formula; symmetry; system; functional; remark; log10 D_d ∥ c (defect diffusivity in cm²/s, T = 300 °C)
LuSi; Cmcm, orthorhombic; Lu-Si divacancy; PBEsol + transition-state theory with r2SCAN vibrations; the same calculation in r2SCAN missed its lab check on diffusion in compounds; -12.3